Relaxed structures from a DFT study of interstitial H in amorphous In-Si oxide (In:Si = 5:1)

They can include metastable forms and reference structures, such as a clean host or a free molecule. Learned potentials proposed many of the starting structures, and made any amorphous part.

A periodic cell (HIn50O95Si10, charge +1), relaxed in r2SCAN:
156
Lattice="12.5959 0 0 0 12.5959 0 0 0 12.5959" pbc="T T T"
In 7.573 2.958 0.054
In 6.37 6.037 0.109
O 1.149 6.67 0.118
O 8.076 7.325 0.123
O 2.626 9.121 0.238
In 7.917 9.569 0.244
In 9.389 0.322 0.294
Si 12.562 1.47 0.538
O 4.53 7.032 0.568
O 9.975 9.18 0.628
O 2.769 4.04 0.815
O 9.281 4.07 0.753
O 11.017 1.435 0.935
O 0.033 9.977 0.869
In 10.085 6.994 1.047
In 4.574 9.287 0.972
O 4.774 11.561 1.279
O 6.334 4.178 1.355
O 11.828 4.742 1.498
In 1.151 8.267 1.612
H 2.562 1.602 1.748
O 8.087 1.601 1.655
In 4.533 3.302 1.822
In 1.24 5.047 1.809
O 2.164 11.74 1.817
O 3.527 1.38 1.866
O 0.88 1.77 1.901
Si 3.648 12.316 2.127
O 9.698 11.707 2.186
O 11.75 7.739 2.296
O 7.282 9.509 2.323
In 11.032 9.911 2.381
O 6.431 6.549 2.559
In 10.174 4.103 2.669
O 9.413 6.236 2.84
O 2.191 6.67 2.763
In 4.337 6.677 2.779
O 4.25 8.815 2.911
Si 7.664 1.972 3.158
In 8.013 11.222 3.312
O 6.035 2.083 3.365
Si 0.418 2.284 3.386
O 11.4 2.219 3.529
O 4.484 4.642 3.492
In 7.82 7.834 3.48
O 1.365 9.222 3.525
O 11.978 11.423 3.527
O 8.343 3.427 3.678
O 1.04 3.737 3.737
O 3.684 12.043 3.735
In 6.739 4.845 3.847
In 1.369 11.232 3.767
In 10.53 0.263 3.859
O 9.739 8.859 3.851
O 6.22 11.767 4.01
O 8.392 0.901 4.134
In 11.024 6.882 4.119
In 4.967 10.181 4.229
O 1.127 1.13 4.362
O 10.957 4.699 4.619
In 2.105 7.758 4.746
In 5.238 0.755 4.899
O 7.626 6.439 5.016
O 0.356 6.631 5.085
O 4.035 6.912 5.062
O 9.196 11.34 5.095
O 6.45 9.21 5.302
O 3.515 1.71 5.644
Si 2.099 0.952 5.67
O 6.029 4.076 5.738
In 0.429 4.594 5.73
In 4.165 4.891 5.725
O 3.432 9.632 5.672
O 10.555 1.014 5.84
In 10.024 3.245 5.849
O 2.055 11.876 5.783
In 10.009 9.617 5.85
O 10.622 7.536 6.126
O 12.095 10.006 6.136
In 8.5 0.265 6.449
O 6.452 1.05 6.543
O 4.564 11.793 6.548
O 2.404 4.307 6.592
Si 3.196 10.959 6.641
In 8.734 6.79 6.681
Si 6.916 9.563 6.819
O 11.899 3.202 6.883
O 1.4 1.474 7.011
O 2.097 7.581 7.031
In 4.181 7.963 6.987
O 8.316 8.766 6.985
O 9.437 4.894 7.08
In 12.522 7.551 7.083
O 8.697 2.37 7.186
O 7.248 11.079 7.28
In 11.936 1.07 7.353
In 6.643 2.983 7.42
Si 11.918 10.35 7.721
O 0.145 5.621 7.822
O 4.329 6.072 7.845
O 5.794 8.934 7.861
In 2.958 2.56 8.004
O 10.329 10.15 7.995
O 2.786 10.561 8.097
O 12.386 11.816 8.213
In 5.798 12.436 8.257
O 0.109 9.125 8.444
O 9.184 0.032 8.466
In 2.248 5.747 8.539
O 4.802 3.466 8.575
O 7.323 4.623 8.629
Si 8.918 4.911 8.635
In 12.089 3.829 8.931
O 9.09 6.511 8.902
O 4.022 0.853 9.061
O 6.872 1.638 9.194
O 1.676 3.694 9.181
O 11.423 1.734 9.292
In 9.087 1.853 9.426
O 9.852 3.955 9.547
In 1.937 9.325 9.478
In 9.015 10.895 9.479
In 5.465 5.441 9.554
O 1.555 0.796 9.814
O 6.093 11.282 9.943
O 1.473 7.267 9.957
O 3.802 8.582 10.146
In 5.857 9.111 10.1
In 12.332 12.588 10.277
Si 3.023 0.703 10.398
In 5.399 2.486 10.451
O 3.401 5.353 10.543
O 8.142 9.341 10.491
O 6.367 7.038 10.568
O 10.975 8.311 10.562
In 8.98 7.417 10.728
O 0.702 10.526 10.742
O 12.477 4.744 10.771
In 12.335 6.793 11.029
O 10.491 11.652 11.025
O 3.369 2.157 11.136
In 2.013 3.771 11.334
O 6.289 4.295 11.271
O 3.416 12.067 11.391
O 9.055 1.925 11.493
In 3.028 7.172 11.589
In 11.425 9.907 11.74
O 10.432 6.104 11.827
In 5.826 12.017 11.944
O 5.974 1.506 12.191
O 0.231 2.735 12.155
In 10.997 3.999 12.18
O 5.904 9.736 12.154
O 0.41 0.132 12.358
In 1.766 11.066 12.467
O 7.837 11.631 12.533

A periodic cell (HIn50O95Si10, charge +1), relaxed in HSE06:
156
Lattice="12.5959 0 0 0 12.5959 0 0 0 12.5959" pbc="T T T"
In 7.569 2.969 0.034
O 1.175 6.676 0.119
O 8.059 7.31 0.07
In 9.364 0.349 0.319
O 2.603 9.128 0.268
In 7.901 9.554 0.26
Si 12.585 1.498 0.507
O 4.547 7.034 0.575
O 9.963 9.184 0.625
O 9.327 4.028 0.739
O 11.026 1.483 0.822
O 2.798 4.029 0.841
In 4.55 9.292 0.948
O 0.021 9.978 0.88
In 10.034 7.041 1.104
O 6.299 4.23 1.231
O 4.757 11.555 1.25
O 8.066 1.624 1.646
O 11.875 4.711 1.559
In 1.135 8.257 1.619
H 2.59 1.607 1.737
In 4.573 3.307 1.84
In 1.28 5.018 1.837
O 2.161 11.748 1.82
O 3.546 1.379 1.859
O 0.877 1.765 1.889
Si 3.649 12.315 2.116
O 9.713 11.741 2.197
O 11.737 7.768 2.327
O 7.344 9.523 2.347
In 11.013 9.915 2.387
In 10.169 4.107 2.68
O 6.451 6.561 2.709
O 2.208 6.659 2.754
In 4.366 6.673 2.765
O 9.441 6.213 2.865
O 4.316 8.806 2.887
Si 7.652 1.997 3.151
O 6.023 2.079 3.347
In 8.018 11.269 3.294
Si 0.407 2.263 3.373
O 11.393 2.184 3.497
O 4.497 4.641 3.484
O 1.417 9.208 3.52
O 11.972 11.408 3.521
O 8.302 3.461 3.644
In 7.773 7.902 3.61
O 3.708 12.028 3.713
O 1.032 3.706 3.753
In 1.357 11.212 3.751
In 10.54 0.252 3.902
O 9.741 8.852 3.881
In 6.785 4.91 3.966
O 6.231 11.754 4.021
O 8.394 0.932 4.12
In 11.008 6.878 4.14
In 4.98 10.174 4.209
O 1.107 1.107 4.35
O 10.939 4.66 4.644
In 2.089 7.711 4.725
In 5.239 0.742 4.884
O 7.741 6.454 5.102
O 0.337 6.592 5.071
O 4.019 6.876 5.055
O 9.191 11.364 5.09
O 6.472 9.178 5.275
Si 2.115 0.937 5.63
O 3.513 1.708 5.561
In 0.424 4.573 5.732
In 4.104 4.839 5.658
O 3.492 9.638 5.665
O 2.068 11.861 5.744
O 5.991 4.105 5.761
O 10.559 1.028 5.867
In 10.037 3.257 5.912
In 10.013 9.646 5.851
O 12.065 10.095 6.114
O 10.661 7.567 6.151
In 8.483 0.275 6.448
O 6.451 1.054 6.519
O 2.388 4.274 6.584
Si 3.206 10.956 6.624
O 4.541 11.836 6.564
In 8.808 6.82 6.776
Si 6.907 9.547 6.805
O 11.918 3.198 6.912
In 4.168 7.935 6.95
O 1.427 1.452 6.982
O 2.085 7.587 6.953
O 8.326 8.788 6.983
In 12.548 7.528 7.09
O 8.677 2.38 7.182
O 9.493 4.914 7.15
O 7.191 11.074 7.23
In 11.967 1.07 7.351
In 6.616 2.974 7.409
Si 11.924 10.365 7.705
O 0.16 5.611 7.826
O 5.787 8.894 7.832
O 4.255 6.084 7.874
In 2.922 2.544 8.036
O 10.344 10.141 8.006
O 2.772 10.532 8.062
O 12.375 11.825 8.223
In 5.795 12.425 8.252
O 0.137 9.137 8.39
O 9.106 0.008 8.47
O 4.77 3.447 8.563
O 7.292 4.641 8.565
In 2.229 5.73 8.557
Si 8.886 4.891 8.67
In 12.072 3.817 8.952
O 9.044 6.489 8.984
O 4.013 0.84 9.057
O 6.84 1.628 9.154
O 1.662 3.697 9.207
O 11.411 1.721 9.278
In 9.056 1.828 9.425
In 5.429 5.413 9.507
In 1.93 9.349 9.484
In 9.066 10.879 9.498
O 9.786 3.914 9.581
O 1.554 0.811 9.792
O 1.483 7.277 9.938
O 6.059 11.266 9.943
In 5.83 9.111 10.1
O 3.766 8.65 10.212
In 12.34 12.591 10.272
Si 3.017 0.692 10.389
In 5.401 2.461 10.434
O 8.16 9.327 10.483
O 3.373 5.349 10.575
O 6.2 7.029 10.564
O 11.051 8.327 10.562
O 12.414 4.763 10.753
In 9.102 7.465 10.763
O 0.705 10.529 10.752
O 10.516 11.631 11.002
O 3.379 2.143 11.119
In 12.382 6.801 11.057
O 6.302 4.272 11.177
In 2.07 3.763 11.355
O 3.379 12.059 11.381
O 8.928 1.835 11.47
In 3.042 7.183 11.587
In 11.439 9.92 11.757
O 10.497 6.175 11.92
In 5.86 12.014 11.941
O 5.97 1.489 12.168
O 0.301 2.781 12.163
In 11.069 4.064 12.249
O 5.912 9.726 12.161
O 0.43 0.157 12.333
In 1.763 11.072 12.473
In 6.333 6.034 12.563
O 7.848 11.611 12.567

A periodic cell (HIn50O95Si10, charge -1), relaxed in r2SCAN:
156
Lattice="12.5959 0 0 0 12.5959 0 0 0 12.5959" pbc="T T T"
O 7.972 7.285 0.015
In 7.526 2.928 0.058
O 1.122 6.674 0.144
O 2.615 9.146 0.224
In 7.887 9.542 0.203
In 9.338 0.292 0.325
In 6.255 5.978 0.328
Si 12.498 1.428 0.588
O 9.944 9.155 0.636
O 2.672 4.051 0.798
O 9.221 4.066 0.768
O 4.366 7.053 0.773
O 0.017 9.986 0.882
In 10.006 6.988 0.961
In 4.557 9.278 1.024
O 10.977 1.288 1.078
O 4.71 11.491 1.252
O 6.185 4.078 1.353
O 11.802 4.729 1.427
In 1.144 8.268 1.613
O 8.068 1.621 1.699
O 2.166 11.936 1.746
In 1.189 5.082 1.822
O 0.801 1.813 1.905
In 4.333 3.281 1.872
O 9.641 11.642 2.217
Si 3.691 12.374 2.161
O 3.984 1.337 2.317
O 11.729 7.721 2.27
O 7.282 9.448 2.288
In 11.011 9.885 2.385
In 10.206 4.155 2.643
O 6.403 6.451 2.563
O 9.393 6.264 2.792
O 2.119 6.677 2.839
In 4.279 6.687 2.906
O 4.298 8.815 2.989
Si 7.776 2.014 3.227
Si 0.419 2.298 3.394
In 7.806 7.78 3.449
In 7.961 11.139 3.358
O 1.365 9.254 3.501
O 11.985 11.403 3.518
O 6.228 2.321 3.601
O 11.397 2.255 3.609
O 4.419 4.641 3.562
O 8.504 3.452 3.747
O 1.042 3.754 3.746
In 1.399 11.281 3.668
O 3.565 11.834 3.736
In 10.548 0.252 3.807
In 6.678 4.723 3.87
O 9.729 8.838 3.862
O 6.142 11.86 3.855
In 11.015 6.908 4.108
O 8.473 0.899 4.16
In 4.918 10.234 4.304
O 1.123 1.133 4.368
O 11.013 4.76 4.582
In 5.224 0.854 4.789
In 2.072 7.833 4.804
O 7.574 6.42 4.998
O 0.342 6.686 5.141
O 9.163 11.301 5.102
O 3.995 6.952 5.15
O 6.592 9.38 5.182
O 3.507 1.677 5.646
Si 2.083 0.932 5.679
In 10.051 3.201 5.74
In 0.429 4.617 5.724
O 3.36 9.598 5.717
O 10.589 0.941 5.824
O 6.028 4.15 5.818
In 4.171 4.957 5.83
O 2.015 11.87 5.82
In 9.981 9.589 5.866
O 10.572 7.515 6.134
O 12.074 9.954 6.159
In 8.512 0.27 6.433
O 6.417 1.051 6.496
O 4.552 11.738 6.511
O 2.396 4.312 6.614
In 8.67 6.765 6.683
Si 3.155 10.949 6.659
O 11.896 3.187 6.837
Si 6.922 9.627 6.758
O 1.402 1.48 7.02
O 9.429 4.84 6.958
O 8.261 8.749 7.002
O 8.716 2.343 7.12
In 12.46 7.522 7.136
O 2.049 7.567 7.128
In 4.096 7.975 7.143
In 11.94 1.046 7.343
O 7.295 11.122 7.268
In 6.675 2.976 7.415
O 5.689 9.123 7.711
Si 11.901 10.325 7.736
O 0.141 5.595 7.849
O 4.33 6.064 7.929
In 2.985 2.574 7.98
O 10.308 10.127 8.004
O 2.763 10.566 8.129
O 12.37 11.79 8.223
In 5.784 12.432 8.204
O 9.239 0.044 8.453
Si 9.02 4.873 8.544
O 0.08 9.108 8.482
O 4.832 3.471 8.555
O 7.419 4.629 8.603
In 2.234 5.722 8.625
O 9.382 6.438 8.809
In 12.105 3.788 8.91
O 4.025 0.858 9.039
O 6.901 1.618 9.155
O 1.652 3.622 9.172
O 11.445 1.705 9.278
In 9.09 1.841 9.434
O 9.907 3.887 9.471
In 1.925 9.303 9.511
In 9.043 10.934 9.491
In 5.63 5.542 9.611
O 6.834 7.283 9.681
O 1.56 0.759 9.823
O 6.079 11.28 9.904
O 1.45 7.279 10.023
O 3.835 8.488 10.047
In 5.89 9.136 9.999
In 12.33 12.586 10.295
Si 3.035 0.698 10.384
In 5.408 2.492 10.413
O 3.273 5.29 10.565
In 8.863 7.408 10.563
O 10.945 8.284 10.598
O 8.225 9.438 10.572
O 12.476 4.714 10.771
O 0.703 10.521 10.762
O 10.492 11.655 11.048
O 3.365 2.147 11.133
In 12.296 6.76 11.054
O 6.407 4.212 11.21
In 1.928 3.716 11.342
H 5.391 6.509 11.355
O 3.44 12.049 11.353
O 9.13 1.951 11.52
In 3.057 7.119 11.619
In 11.411 9.889 11.748
O 10.36 6.052 11.763
In 5.766 11.965 11.936
O 6.02 1.439 12.092
O 0.068 2.656 12.129
In 10.9 3.96 12.12
O 5.853 9.654 12.109
O 0.365 0.113 12.369
In 1.775 11.095 12.483
O 7.776 11.622 12.572

A periodic cell (HIn50O95Si10, charge -1), relaxed in HSE06:
156
Lattice="12.5959 0 0 0 12.5959 0 0 0 12.5959" pbc="T T T"
In 7.512 2.927 0.01
O 7.986 7.304 0.031
O 7.772 11.623 0.023
O 1.111 6.697 0.148
In 7.889 9.557 0.215
O 2.586 9.163 0.264
In 9.303 0.326 0.361
In 6.265 6.023 0.361
Si 12.51 1.452 0.567
O 9.948 9.191 0.648
O 9.269 4.003 0.744
O 2.683 4.054 0.819
O 4.365 7.078 0.776
O 0.003 9.995 0.889
O 10.976 1.33 0.989
In 10.016 7.059 0.989
In 4.526 9.295 1.008
O 4.698 11.491 1.24
O 6.17 4.093 1.263
O 11.831 4.738 1.492
In 1.13 8.277 1.624
O 8.034 1.637 1.687
In 1.217 5.072 1.845
O 2.162 11.928 1.754
O 0.788 1.802 1.907
In 4.359 3.28 1.857
Si 3.686 12.381 2.148
O 9.655 11.678 2.243
O 3.975 1.342 2.259
O 11.728 7.755 2.3
O 7.349 9.45 2.313
In 11.007 9.909 2.396
In 10.186 4.169 2.644
O 6.417 6.447 2.585
O 9.411 6.279 2.787
O 2.128 6.677 2.837
In 4.288 6.697 2.896
O 4.363 8.811 2.973
Si 7.76 2.03 3.216
Si 0.408 2.28 3.395
In 7.973 11.162 3.354
O 4.441 4.649 3.536
In 7.816 7.79 3.472
O 1.41 9.249 3.504
O 11.993 11.406 3.522
O 11.391 2.223 3.604
O 6.211 2.311 3.593
O 8.46 3.484 3.705
In 1.405 11.272 3.663
O 3.58 11.842 3.721
O 1.027 3.734 3.761
In 10.553 0.24 3.863
In 6.69 4.754 3.912
O 9.744 8.84 3.882
O 6.154 11.848 3.859
In 11.016 6.905 4.119
O 8.482 0.935 4.154
In 4.924 10.235 4.291
O 1.123 1.117 4.363
O 10.986 4.74 4.584
In 5.241 0.838 4.786
In 2.063 7.809 4.802
O 7.618 6.428 5.012
O 0.335 6.657 5.132
O 3.987 6.912 5.138
O 9.155 11.32 5.109
O 6.565 9.358 5.197
O 3.52 1.66 5.601
Si 2.104 0.915 5.656
In 0.432 4.603 5.73
O 3.391 9.589 5.703
In 10.063 3.204 5.773
O 6 4.16 5.815
In 4.132 4.908 5.78
O 2.032 11.855 5.806
O 10.591 0.953 5.858
In 9.98 9.602 5.867
O 10.599 7.527 6.143
O 12.056 9.995 6.133
In 8.498 0.277 6.443
O 6.419 1.035 6.486
O 4.549 11.735 6.529
O 2.392 4.29 6.603
In 8.711 6.774 6.696
Si 3.166 10.929 6.652
Si 6.907 9.608 6.767
O 11.908 3.192 6.85
O 1.424 1.468 6.996
O 9.463 4.858 6.974
O 8.264 8.748 6.986
O 8.692 2.358 7.098
In 12.484 7.502 7.137
O 2.059 7.557 7.069
In 4.111 7.935 7.088
In 11.969 1.053 7.346
O 7.266 11.103 7.269
In 6.647 2.962 7.397
O 5.688 9.068 7.718
Si 11.913 10.328 7.712
O 0.162 5.589 7.852
In 2.958 2.56 8.005
O 4.307 6.075 7.986
O 10.326 10.116 7.997
O 2.76 10.523 8.108
O 12.364 11.791 8.213
In 5.78 12.414 8.21
O 0.107 9.111 8.437
O 9.197 0.033 8.454
O 4.805 3.438 8.518
O 7.396 4.65 8.528
Si 9 4.864 8.541
In 2.238 5.714 8.651
O 9.345 6.426 8.844
In 12.09 3.787 8.921
O 4.018 0.842 9.044
O 6.878 1.599 9.112
O 1.638 3.627 9.181
O 11.448 1.701 9.267
In 9.059 1.825 9.429
O 9.865 3.859 9.458
In 1.93 9.31 9.523
In 9.108 10.92 9.495
In 5.676 5.539 9.604
O 1.558 0.755 9.795
O 6.82 7.303 9.753
O 6.013 11.265 9.92
O 1.441 7.289 10.002
In 5.858 9.141 10.026
O 3.81 8.521 10.156
In 12.338 12.58 10.281
Si 3.024 0.69 10.381
In 5.398 2.462 10.377
O 3.215 5.297 10.606
In 8.862 7.436 10.581
O 10.951 8.295 10.606
O 8.245 9.464 10.585
O 12.437 4.739 10.754
O 0.709 10.513 10.77
In 12.304 6.782 11.049
O 10.529 11.633 11.012
O 3.354 2.145 11.109
O 6.433 4.147 11.104
In 1.95 3.713 11.354
H 5.392 6.403 11.392
O 3.403 12.052 11.362
O 9.006 1.852 11.489
In 3.033 7.12 11.642
O 10.396 6.104 11.831
In 11.419 9.895 11.755
In 5.778 11.967 11.943
O 5.989 1.428 12.067
O 5.867 9.651 12.136
O 0.125 2.71 12.151
In 10.984 4.043 12.192
O 0.384 0.147 12.341
In 1.763 11.107 12.489

A periodic cell (HIn50O95Si10, charge -1), relaxed in r2SCAN:
156
Lattice="12.5959 0 0 0 12.5959 0 0 0 12.5959" pbc="T T T"
In 6.474 6.022 0.112
O 8.114 7.494 0.24
In 7.964 9.628 0.195
In 9.419 0.36 0.305
O 1.307 6.527 0.258
O 2.714 9.113 0.293
Si 0.175 1.494 0.475
O 4.609 7.047 0.571
O 11.147 1.565 0.663
O 10.02 9.341 0.664
O 9.351 4.111 0.81
O 0.08 9.956 0.803
O 2.913 4.019 0.87
In 10.292 7.11 0.872
In 4.674 9.299 1.081
O 4.773 11.527 1.244
O 6.381 4.146 1.341
O 11.973 4.553 1.458
O 8.194 1.708 1.649
In 1.198 8.255 1.595
O 2.218 11.976 1.685
O 0.886 1.775 1.912
In 4.593 3.233 1.872
In 1.347 4.978 1.87
O 9.723 11.811 2.19
Si 3.733 12.367 2.155
O 7.291 9.558 2.283
O 4.082 1.316 2.435
O 11.859 7.842 2.383
In 11.098 9.968 2.365
O 6.476 6.471 2.484
In 10.31 4.27 2.68
O 9.574 6.349 2.731
In 4.392 6.645 2.763
O 2.248 6.663 2.808
O 4.352 8.764 3.019
Si 7.871 2.087 3.177
In 7.936 7.782 3.23
In 7.998 11.25 3.3
Si 0.442 2.285 3.381
O 1.452 9.323 3.416
O 11.417 2.229 3.532
O 6.303 2.392 3.503
O 4.502 4.654 3.533
In 1.43 11.341 3.621
O 12.014 11.436 3.553
O 3.574 11.771 3.707
O 8.596 3.497 3.762
O 1.073 3.726 3.785
O 9.757 8.918 3.825
In 10.569 0.267 3.909
In 6.741 4.791 3.87
O 6.156 11.849 3.882
O 8.466 0.928 4.124
In 11.101 6.982 4.134
O 1.12 1.107 4.357
In 4.91 10.236 4.373
In 5.229 0.922 4.648
In 2.157 7.863 4.638
O 11.067 4.809 4.657
O 7.638 6.489 4.857
O 9.155 11.345 5.093
O 0.468 6.759 5.201
O 3.938 6.913 5.208
O 6.433 9.302 5.329
O 3.52 1.647 5.586
Si 2.094 0.933 5.668
In 9.992 3.246 5.779
O 6.015 4.166 5.794
In 0.411 4.636 5.777
In 4.121 4.901 5.814
O 3.257 9.526 5.754
In 9.958 9.607 5.838
O 2.009 11.874 5.812
O 10.573 0.997 5.868
O 10.588 7.524 6.123
O 12.083 9.886 6.207
In 8.457 0.265 6.439
O 6.34 0.994 6.437
O 4.534 11.576 6.51
In 8.666 6.8 6.571
O 2.346 4.296 6.661
Si 3.08 10.905 6.678
Si 6.883 9.572 6.849
O 11.829 3.227 6.906
O 9.153 4.841 6.905
O 1.379 1.516 6.984
O 8.273 8.756 6.985
O 8.61 2.322 7.06
In 12.48 7.587 7.14
In 4.093 7.936 7.127
O 7.26 11.073 7.345
In 11.919 1.099 7.396
In 6.559 2.915 7.364
O 2.047 7.696 7.565
O 0.087 5.63 7.843
Si 11.824 10.334 7.757
O 4.28 6.018 7.899
O 5.754 8.938 7.877
O 10.218 10.219 7.938
In 2.806 2.598 8.103
O 2.64 10.603 8.151
O 12.339 11.799 8.194
In 5.707 12.383 8.16
O 9.19 0.053 8.455
O 4.7 3.382 8.532
Si 8.761 4.872 8.506
O 12.456 9.096 8.606
O 7.19 4.522 8.655
In 2.147 5.799 8.695
O 8.963 6.469 8.756
O 3.976 0.783 8.974
In 11.963 3.876 8.969
O 6.854 1.572 9.115
O 11.42 1.719 9.348
O 9.748 3.861 9.267
In 9.046 1.858 9.388
O 1.548 3.759 9.352
In 1.833 9.176 9.409
In 8.915 10.921 9.462
In 5.401 5.39 9.593
O 1.541 0.763 9.741
O 6.04 11.3 9.909
O 3.743 8.512 10.091
In 5.772 9.148 10.105
O 1.297 7.226 10.223
Si 3.01 0.592 10.316
In 12.328 12.525 10.272
In 5.392 2.38 10.382
O 8.055 9.346 10.436
O 6.327 7.072 10.527
O 3.343 5.392 10.559
In 8.601 7.295 10.637
O 0.689 10.466 10.732
O 11.789 4.76 10.828
O 10.69 8.006 10.795
O 10.496 11.581 10.985
O 3.405 2.01 11.103
O 5.849 4.201 11.3
O 3.409 11.96 11.295
In 2.276 3.724 11.432
O 8.257 5.284 11.448
In 12.254 6.668 11.399
O 9.132 2.032 11.49
In 11.412 9.777 11.648
In 3.05 7.201 11.659
In 5.814 11.992 11.932
O 6.07 1.462 12.132
O 0.505 2.751 12.096
H 8.901 5.136 12.173
O 5.9 9.756 12.152
O 0.477 0.116 12.312
In 10.97 3.535 12.267
In 1.802 11.019 12.45
O 7.877 11.684 12.452
In 7.554 3.026 12.581

A periodic cell (HIn50O95Si10, charge -1), relaxed in HSE06:
156
Lattice="12.5959 0 0 0 12.5959 0 0 0 12.5959" pbc="T T T"
In 6.486 6.049 0.107
O 8.124 7.514 0.235
In 7.976 9.634 0.217
O 1.307 6.534 0.275
O 2.7 9.114 0.3
In 9.351 0.433 0.369
Si 0.16 1.492 0.457
O 11.132 1.587 0.607
O 4.618 7.048 0.572
O 10.033 9.351 0.669
O 9.371 4.098 0.817
O 0.076 9.949 0.798
O 2.914 4.012 0.889
In 10.326 7.128 0.88
In 4.645 9.312 1.059
O 4.764 11.523 1.221
O 6.338 4.161 1.27
O 11.995 4.533 1.518
In 1.191 8.257 1.596
O 8.145 1.748 1.653
O 2.218 11.976 1.674
O 0.85 1.753 1.906
In 4.596 3.248 1.903
In 1.365 4.984 1.878
Si 3.735 12.369 2.137
O 9.711 11.844 2.211
O 7.365 9.559 2.311
O 4.096 1.314 2.396
O 11.877 7.877 2.432
In 11.093 9.978 2.363
O 6.505 6.458 2.516
In 10.293 4.295 2.697
O 9.608 6.373 2.734
In 4.417 6.65 2.742
O 2.272 6.661 2.807
O 4.414 8.757 2.997
Si 7.855 2.116 3.188
In 7.96 7.78 3.243
In 8.002 11.264 3.317
Si 0.427 2.279 3.373
O 1.516 9.325 3.399
O 11.407 2.217 3.535
O 6.288 2.405 3.519
O 4.526 4.681 3.539
O 12.017 11.445 3.525
In 1.432 11.336 3.598
O 3.577 11.762 3.681
O 8.568 3.532 3.756
O 1.063 3.715 3.782
O 9.776 8.923 3.844
In 10.57 0.267 3.934
In 6.746 4.828 3.934
O 6.151 11.838 3.871
O 8.468 0.957 4.12
In 11.112 6.996 4.153
O 1.116 1.105 4.347
In 4.902 10.231 4.367
In 5.248 0.906 4.646
In 2.163 7.851 4.623
O 11.065 4.808 4.669
O 7.691 6.505 4.879
O 9.148 11.366 5.104
O 0.482 6.756 5.215
O 3.921 6.909 5.236
O 6.398 9.297 5.347
O 3.53 1.626 5.533
Si 2.108 0.924 5.64
O 3.258 9.514 5.748
In 10.004 3.251 5.811
O 6 4.185 5.817
In 0.419 4.629 5.78
In 4.113 4.909 5.839
In 9.959 9.62 5.833
O 2.015 11.867 5.788
O 10.579 1.008 5.882
O 10.611 7.534 6.137
O 12.077 9.92 6.156
O 6.341 0.981 6.434
In 8.451 0.27 6.459
O 4.522 11.569 6.519
O 2.346 4.273 6.637
In 8.701 6.813 6.603
Si 3.073 10.894 6.666
O 11.843 3.233 6.914
O 9.168 4.851 6.919
Si 6.866 9.562 6.858
O 1.404 1.51 6.961
O 8.599 2.326 7.044
O 8.27 8.764 6.966
In 4.086 7.926 7.135
In 12.497 7.562 7.154
O 7.231 11.061 7.349
In 11.949 1.107 7.384
In 6.549 2.9 7.358
O 2.058 7.678 7.601
Si 11.851 10.343 7.708
O 0.1 5.617 7.852
O 4.262 6.013 7.928
O 5.752 8.904 7.888
O 10.247 10.219 7.905
In 2.791 2.6 8.108
O 2.62 10.577 8.128
O 12.347 11.805 8.162
In 5.696 12.365 8.168
O 9.142 0.037 8.469
O 4.684 3.361 8.504
Si 8.749 4.856 8.511
O 12.491 9.108 8.547
O 7.179 4.514 8.632
In 2.139 5.804 8.736
O 8.939 6.451 8.778
O 3.961 0.774 8.973
In 11.959 3.86 8.984
O 6.836 1.558 9.087
O 11.418 1.705 9.323
O 9.73 3.837 9.265
In 9.028 1.836 9.401
O 1.551 3.764 9.359
In 1.839 9.169 9.418
In 8.997 10.877 9.454
In 5.407 5.384 9.592
O 1.526 0.772 9.728
O 5.948 11.282 9.923
O 3.733 8.514 10.134
In 5.766 9.142 10.123
O 1.277 7.228 10.245
In 12.331 12.502 10.245
Si 2.991 0.587 10.308
In 5.377 2.352 10.351
O 8.046 9.356 10.419
O 6.324 7.063 10.541
O 3.332 5.391 10.586
In 8.613 7.312 10.65
O 10.688 8.041 10.723
O 0.695 10.446 10.731
O 11.784 4.766 10.824
O 10.537 11.514 10.901
O 3.396 2.008 11.082
O 5.867 4.162 11.236
O 3.357 11.963 11.294
In 2.298 3.715 11.445
In 12.218 6.682 11.406
O 9.043 1.995 11.486
O 8.244 5.299 11.487
In 11.421 9.759 11.643
In 3.033 7.196 11.676
In 5.841 11.984 11.929
O 6.064 1.44 12.091
O 0.524 2.766 12.113
H 8.893 5.135 12.201
O 5.922 9.746 12.174
O 0.454 0.118 12.291
In 11.035 3.608 12.336
In 1.785 11.023 12.446
In 7.518 3.046 12.54
O 7.897 11.68 12.472
